DFT results

triclinic CoSn3Ge8Te12 (space group P1)
functional: r²SCAN
net moment: 0.00 μB per atom

tetragonal Li2BaSnS4 (space group I-42m)
functional: r2SCAN+rVV10
net moment: 0.00 μB per atom

orthorhombic SrCu2Ga3 (space group Cmcm)
functional: r²SCAN
net moment: 0.00 μB per atom

tetragonal SrMg3Zn12Se16 (space group I-4m2)
functional: r2SCANh
net moment: 0.00 μB per atom